DFT results

We ran optB88-vdW on a film with its surfaces parallel to the (10-10) planes of Y-Rh-Zn compound YRhZn (thickness ≈ 12 Å, indices referred to the ordered cell, Co substituted for the outermost Rh) and found that its density of states within about 0.2 eV of the Fermi level is 0.485 states/eV per atom.

When the (0001) surface plane of Mn-Ni compound MnNi3 (R-3m) (4.0 Å thick) is calculated with HSE06, the density of states within about 0.2 eV of the Fermi level is 0.349 states/eV per atom, the spin polarisation near the Fermi level is -11.62 % and the largest spin moment on one atom is 4.098 μB.